Task: estimate the r2SCAN+rVV10 shifted to the HSE06 gap result for C$_{16}$H$_{18}$Cu$_{3}$N$_{2}$O$_{18}$P$_{4}$ (space group P-1).
Answer: refractive index n (λ → ∞) 1.69, optical dielectric constant 2.87, refractive index at 589 nm 1.72, optical anisotropy Δn in the long-wavelength limit 0.251, birefringence Δn at 589 nm 0.280 and Abbe no. 35

Q: What does r2SCAN+rVV10 give for C$_{27}$H$_{20}$Br$_{2}$O$_{3}$ (space group P1)?
A: The hole effective mass along a direction 14° from [110] is 9.2 m_e and the hole effective mass along a direction 16° from [1−10] is 12 m_e.

Task: estimate the DFT (r2SCAN) result for ordered Hf$_{0.5}$Ti$_{0.5}$Ni$_{2}$ (space group F-43m).
Answer: average Bader volume per Hf atom 13.5 Å3, average Bader volume per Ti atom 10.5 Å3 and average Bader volume per Ni atom 13.3 Å3

Q: What does DFT (r2SCAN) give for Pd$_{5}$Te (space group C2/m)?
A: The unscreened Drude plasma energy is 4.57 eV, the smallest principal Drude plasma energy ħω_p is 3.77 eV, the negative of the ratio of the real to the imaginary part of the permittivity at 633 nm is 0.36, the α$_{s}$ (opaque sample) is 38 %, the T$_{vis}$ of a 10 nm film is 26 % and the width of the hyperbolic region is 0.00 eV.

Q: What does DFT (r2SCAN) give for TaMo4Si3 (space group I4/mcm)?
A: The imaginary part of the interband dielectric function at 3 eV is 16 and the imaginary part of the interband dielectric function at 5 eV is 12.

Q: What does DFT (r2SCAN) give for MnNi6As (space group P4/mmm)?
A: The shear modulus is 87.7 GPa, the elastic modulus is 228 GPa, the Poisson's ratio σ is 0.30, the density ρ is 8.92 g/cm^3, the bulk modulus B is 191 GPa and the universal anisotropy factor A$_{U}$ is 0.51.

Q: What does DFT (r2SCAN) give for Sc$_{3}$BC$_{3}$ (space group Cmcm)?
A: The Fermi-level density of states is 0.17 per eV per atom.

Q: What does DFT (r2SCAN) give for Hf$_{4}$Cu$_{2}$S (space group C2/m)?
A: The ρ × λ (worst axis) is 29.0 ×10⁻¹⁶ Ω m².

Q: What does DFT (r2SCAN) give for PbFCl-type PrOCl (space group P4/nmm)?
A: The in-plane (ab) electron effective mass is 0.46 m_e and the conduction-band effective mass along c is 0.71 m_e.

Task: estimate the DFT (r2SCAN) result for CaV2As2 (space group I4/mmm).
Answer: unscreened Drude plasma energy 3.05 eV, smallest principal Drude plasma energy ħω_p 1.49 eV, position of the lowest plasmon resonance 17.32 eV, α$_{s}$ (opaque sample) 55 %, T$_{vis}$ of a 10 nm film 35 % and width of the hyperbolic region 0.00 eV

Task: estimate the DFT (r2SCAN) result for C14 Laves phase Mg$_{2}$Cu$_{3}$Si.
Answer: real part ε$_{1}$ of the complex permittivity for 633 nm light 2.1 and imaginary part of the dielectric constant at a wavelength of 633 nm 26

Task: estimate the DFT (r2SCAN) result for Gd$_{2}$W$_{4}$O$_{15}$ (space group P-1).
Answer: hole effective mass along a direction 2° from [1−10] 6.1 m_e, hole effective mass along a direction 13° from [110] 27 m_e and hole effective mass at 13° from the c* axis 41 m_e